Simulation summary

crystal; case; theory; remark; shortest bond from adsorbate N to surface Ta [Å]
Hf(NMe2)4 adsorbed on bare θ-TaN(0001), ending in Ta; associative (non-dissociative) adsorption at 1.12 nm⁻²; vdW-DF2; "the surface is metastable, as it has a lower form; at best metastable, as a reacted form is lower in r2SCAN+rVV10"; 2.44